Simulation summary

When the reaction O-H* + Ru(tmm)(CO)3 → O-Ru(CO)3(tmm·H)* (Ru(tmm)(CO)3 = tricarbonyl(trimethylenemethane)ruthenium) at a full inhibitor layer of acetic acid (bound by AcOH + OH* → C2H3O2* + H2O; 5.4 per nm²) on amorphous Al2O3 with 7.2 OH per nm² (1.11 nm² cell, gas at 10 Pa) is calculated with transition-state theory on r²SCAN+rVV10 (remark: not checked against measurements; a surface atom is drawn up, over an unknown barrier; from a constrained structure, not a true saddle; one patch of a glass that a learned potential made; the final products' energy is unknown; the reference layer relaxed to a lower form; the slab has a lower form; with estimated vibrations), the common logarithm of the net per-site reaction rate in s⁻¹ at 150 °C, competition from other reactions ignored is -42.0, the common logarithm of the net per-site reaction rate in s⁻¹ at 250 °C, competition from other reactions ignored is -34.3 and the common logarithm of the net per-site reaction rate in s⁻¹ at 350 °C, competition from other reactions ignored is -29.0.

When MoCl₄ adsorbed on NH-precovered Mo(110) with 7.1 NH per nm² (1.12 nm² cell) is calculated with optB88-vdW//rev-vdW-DF2 (remark: the same calculation in rev-vdW-DF2 missed its lab check on clean surfaces; the layer rearranges into a higher form than its reference, and a lower one may exist; it may split as it lands; an adsorbed state may be short-lived; the layer has a lower arrangement that the search missed; the search may have missed a lower arrangement of the layer), the shift in adsorption energy vs. the clean surface (positive if weaker) is 0.84 eV.

We ran HSE06 on interstitial F next to interstitial O in diamond cubic Si (space group Fd-3m) (charge 0, spin 1/2, about Cs symmetry, nucleus: Si with 4 Si at 2.35 to 2.37 Å, 3.16 Å from the atom with the most spin, mean of 2 alike) (remark: this charge is never the stable one; the isotropic part lacks core polarization) and found that its isotropic part of the ²⁹Si hyperfine tensor is -39.0 MHz and its b(²⁹Si) (A∥ = a + 2b) is 1.52 MHz.

We ran ωB97X-D3(BJ) on the reactant complex of the gas-phase abstraction Ir(acac)(CO)2 + Cl → Ir(CH3C(O)CHC(CH2)O)(CO)2 + HCl (doublet; acac: acetylacetonate) and found that its carbon–hydrogen distance for the bond that the reaction cleaves is 1.10 angstrom, its MBO(C–H) for the bond broken during the reaction is 0.95, its d(Cl–H) for the bond formed by the reaction is 4.46 angstrom and its Mayer bond order (MBO) of the Cl–H bond created during the reaction is 0.00.

When an In atom (bonded to 5 O; 2.79 Å from the defect) at interstitial H (charge -1; as a hydroxyl; nearest metals In at 2.4 Å, Zn at 2.6 Å, In at 2.8 Å, In at 2.8 Å and In at 3.1 Å) in amorphous multicomponent oxide with In, Ga and Zn cations in a mole ratio of 4:1:1 is calculated with r2SCAN (remark: such values missed their lab check, which had only other elements; a learned potential made the glass; metals trap two of the electrons, and in HSE06 such forms are almost never as stable as charge +1; includes a lasting rearrangement of the glass), the ¹¹⁵In NMR quadrupolar coupling parameter C_Q is -175 MHz and the EFG tensor asymmetry is 0.81.

When Pb₂P₃O₁₀ (space group Cm, monoclinic) (r2SCAN structure, axes c < a < b) is calculated with r²SCAN with spin–orbit coupling, the average Fermi velocity is 1.89 ×10⁵ m/s.

When polar orthorhombic (Pca21) Hf0.5Zr0.5O2 (clamped to the polar phase's (001) plane at 0% biaxial strain, in its own lowest orientation, one quasi-random Hf16Zr16O64 cell) is calculated with r²SCAN+rVV10, the cell volume normalized per cation site is 33.49 Å3 and the average in-plane normal stress, (σ_1 + σ_2)/2, tension positive is 0.0 GPa.

We ran ωB97M-V/SMD//B3LYP-D4 on Ge–H bond oxidation in GeH(GeH₃)(OH)-H (germanium cluster model) by aqueous peracetic acid (PAA) (3 further explicit waters, etchant at 1 mol/L, one-step oxidation) (remark: this method missed its lab check; the change with temperature is unreliable; B3LYP-D4 and ωB97M-V disagree, so the saddle may be misplaced; probably too high, as this functional overestimates saddles with a long O-O bond; ωB97M-V's barriers for Ge and SiGe are far above those from measured etch rates) and found that its Gibbs free energy barrier at 80 °C (largest rise from the reactants or any preceding minimum) is 133.6 kJ/mol and its log10 of the pseudo-first-order Eyring rate constant per bond in s⁻¹ at 80 °C and 1 mol/L etchant is -6.9.

We ran HSE06 (partly with r²SCAN force constants) + T-matrix and Boltzmann transport on Co on In's site in bixbyite In2O3 (space group Ia-3) (S6-symmetric In site, neutral) (remark: the same calculation in r2SCAN missed its lab check) and found that its n_defect for a 10% reduction in κ_L at 300 K is 2.6e+20 per cm³.

When the reaction N-H* + Ru(cymene)(chd) → N-Ru(chd)(cymene·H)* (Ru(cymene)(chd) = (1,3-cyclohexadiene)(p-cymene)ruthenium) on amorphous Si₃N₄ with surface densities of 4.3 NH₂ and 4.3 NH per nm² (1.16 nm² cell, gas at 10 Pa) is calculated with transition-state theory on rev-vdW-DF2//r²SCAN+rVV10 (remark: this method missed its lab check on sticking probabilities; a lower path may exist; crowded by its periodic images; its edge-sharing tetrahedra may be unusually reactive; one patch of a glass that a learned potential made; the saddle may be that of another motion; the slab has a lower form; with estimated vibrations), the decadic logarithm of the rate coefficient in s⁻¹ for reaction out of the adsorbed state at 250 °C is -2.2.

We ran r²SCAN+rVV10 on the reaction Hf(MeCp)2Me(OMe) → C14H19HfO* + H* (by C-H scission; Hf(MeCp)2Me(OMe) = methoxo(methyl)bis(methylcyclopentadienyl)hafnium) at a full inhibitor layer of butanal (bound by butanal → C4H7O* + ½ H2; 3.8 per nm²), less one molecule per cell, on pristine Ru(0001) (1.57 nm² cell) and found that its q_B(reacting Ru, TS) from Bader charge analysis is 0.08 e, its q_B(reacting C, TS) from Bader charge analysis is 0.47 e and its q_B(reacting H, TS) from Bader charge analysis is -0.05 e.

We ran ωB97M-V//ωB97X-D3(BJ) on the gas-phase dissociation Ni(dmamp)2⁺ → Ni(dmamp) + dmamp⁺ (rearranged) (dmamp: 1-dimethylamino-2-methyl-2-propoxo) (remark: not checked against measurements) and found that its energy change on dissociation at 0 K is 2.81 eV.

When the reaction SiH2N(C(CH3)(NCH(CH3)2))(CH(CH3)2)* → SiHN(C(CH3)(NCH(CH3)2))(CH(CH3)2)* + H* on Co/Si-terminated CoSi2(110) is calculated with optB88-vdW//rev-vdW-DF2 (remark: not checked against measurements), the reaction energy relative to isolated adsorbed species, without coadsorbate interactions is 0.05 eV.

When the splitting of Hf(OH)₃-OHf(OH)₃ (model cluster for HfO₂) at its Hf–O bond by the HF₂⁻ anion together with the NH₄⁺ cation in aqueous medium (3 further explicit waters, etchant at 1 mol/L, its parts already together, a path on which the metal first binds the new group) is calculated with ωB97M-V/SMD//B3LYP-D4 (remark: this method missed its lab check; the change with temperature is unreliable; the metal has fewer neighbors than in many solids, so may react far more easily than its film; the metal may hold too few waters; ωB97M-V's barriers on metals are below measured ones; forms with a further bridge, which can be much lower, were left out), the ΔG‡ at 80 °C (maximum rise in G from the reactants or any prior on- or off-path minimum) is 88.0 kJ/mol and the log10 of the per-bond transition state theory rate in s⁻¹ at 80 °C with 1 M preformed etchant complex is -0.1.

When the gas-phase reaction Cr(acac)3 + HF → CrF(acac)2 + Hacac (acac: acetylacetonato) is calculated with ωB97M(2)//PBE0-D3(BJ) (remark: not checked against measurements), the reaction enthalpy ΔH_r at T = 298 K is 89.1 kJ/mol.

We ran r²SCAN+rVV10 on the reaction O-H* + Hf(NMe2)4 → O-Hf(NMe2)3* + HNMe2 (first ligand exchange) on monoclinic ZrO₂(001) ALD starting surface with 7.5 bridging hydroxyls (OH) per nm² (1.07 nm² cell) and found that its zero-point correction to ΔE_rxn, from the separated reactants to the separated products is 0.01 eV.

When the polar Pca2₁ phase of HfO₂ with 6.25 cat.% Si ((001) film at -2% biaxial strain, one quasi-random Hf30Si2O64 cell) is calculated with r²SCAN+rVV10, the ECN of Si is 5.0, the average bond length of Si is 1.777 angstrom, the ECN of Hf is 6.6, the average bond length of Hf is 2.110 angstrom, the ECN of O is 3.1 and the average bond length of O is 2.070 angstrom.

We ran r²SCAN+rVV10 on a free-standing (101) slab of nonpolar orthorhombic (Pbcn) HfO₂ with 5 cation layers (indexed on a 4.9 × 5.7 × 5.2 Å cell, bare) (remark: not checked against measurements; the k-mesh can miss a band edge) and found that its ionization energy averaged over both surfaces is 6.35 eV, its mean of the top- and bottom-surface EAs is 2.13 eV and its calculated VBM–CBM gap (counting any surface states) is 4.2 eV.

We ran ωB97M-V//ωB97X-D3(BJ) on the ZrCl₃I···AlClI₂ product complex formed by gas-phase ligand exchange between ZrCl₄ and AlI₃ (singlet) (remark: not checked against measurements) and found that its relative enthalpy at 298 K (vs. separated reactants) is -87.0 kJ/mol.

We ran RPBE//rev-vdW-DF2 on the Rh(C₂H₄)* ⟶ Rh* + C₂H₄* dissociation on the mixed Al/Rh-terminated (110) facet of RhAl and found that its energy barrier for the surface reaction from the adsorbed initial state is 0.86 eV.

We ran LAK on r²SCAN geometries on an In atom (bonded to 6 O; 3.65 Å from the defect) at an O vacancy holding one H (charge +1; as H on metal; the missing O was bonded to 1 In and 3 Zn; nearest metals Zn at 2.0 Å, Zn at 2.0 Å, In at 2.4 Å, Zn at 2.4 Å and Zn at 3.2 Å) in non-crystalline In-Zn oxide of metal composition In:Zn = 1:3 (remark: such values missed their lab check, which had only other elements; a learned potential made the glass) and found that its ¹¹⁵In NMR quadrupolar coupling parameter C_Q is -132 MHz.

When the Σ3 (110) twist grain boundary in fcc Cu is calculated with r2SCAN (remark: this method missed its lab check; a lower structure may exist), the grain boundary energy is 0.793 J m-2 and the excess volume per unit area is 0.10 angstrom.

We ran r²SCAN with semicore states on an In atom (bonded to 5 O at 2.10 to 2.20 Å) in amorphous phase of InGaZnO₄ (3 K/ps quench) (defect-free, quenched sample 5) (remark: such values missed their lab check, which had only other elements; a learned potential made the glass) and found that its ¹¹⁵In NMR quadrupolar coupling parameter C_Q is -152 MHz.

When the gas-phase dissociation PMe2(NEt2) → PMe2 + NEt2 is calculated with B2GP-PLYP-D3(BJ)//ωB97X-D3(BJ) (remark: not checked against measurements), the bond dissociation energy at 0 K is 2.89 eV.